Computed values

* LiCrV2S4 (space group P3m1): r2SCAN mass per unit volume 3.80 g/cm³, decomposition energy ΔEd (compound minus competing phases) 47 meV per atom, E_coh per atom 4.54 eV per atom
* BBe2Sr (space group Cmmm, No. 65): r2SCAN+rVV10 mass per unit volume 3.01 g/cm³, decomposition energy ΔEd (compound minus competing phases) 335 meV per atom, E_coh per atom 3.86 eV per atom, DOS(EF) 0.35 per eV per atom
* Ba4Bi3O12Si (space group R-3, No. 148): r2SCAN mass per unit volume 7.75 g/cm³, decomposition energy ΔEd (compound minus competing phases) 125 meV per atom, E_coh per atom 4.87 eV per atom, DOS(EF) 0.17 per eV per atom
* NTiZr (space group Pmmn, No. 59): r2SCAN mass per unit volume 5.86 g/cm³, decomposition energy ΔEd (compound minus competing phases) 73 meV per atom, E_coh per atom 6.40 eV per atom, DOS(EF) 0.61 per eV per atom
* PtSe3Sn (space group Pnma, No. 62): r2SCAN+rVV10 mass per unit volume 7.81 g/cm³, E_coh per atom 3.95 eV per atom, DOS(EF) 0.113 per eV per atom
* alpha-VO(SO4) (space group P4/n): r2SCAN+U+rVV10 mass per unit volume 3.52 g/cm³, decomposition energy ΔEd (compound minus competing phases) 11 meV per atom [experiment: density 3.36 g/cm³ (α, powder, X-ray density)]
* Be2C2Si (space group P-4m2, No. 115): r2SCAN+rVV10 mass per unit volume 2.88 g/cm³, decomposition energy ΔEd (compound minus competing phases) 241 meV per atom, E_coh per atom 5.67 eV per atom
* MoO3 (space group R3m, No. 160): r2SCAN+rVV10 mass per unit volume 4.24 g/cm³, decomposition energy ΔEd (compound minus competing phases) 30 meV per atom, E_coh per atom 5.70 eV per atom [experiment: MoO3 (Pnma): density 4.696 g/cm³ (299 K); MoO3 (orthorhombic, Pnma): cohesive energy 2136 kJ/mol, or 5.535 eV per atom (atomization energy at 0 K)]